DFT results

[r2SCAN meta-GGA] tetragonal LaVO4 in I41/amd, tetragonal: magnetic moment = 0.00 μB/atom
[r2SCAN+rVV10] PbHfO4 in Pc: magnetic moment = 0.00 μB/atom
[r2SCAN meta-GGA] Cs2Pd2Pt in P3m1, trigonal: magnetic moment = 0.00 μB/atom
[r2SCAN meta-GGA] Chevrel-phase CuMo3S4 in P-1, triclinic: magnetic moment = 0.00 μB/atom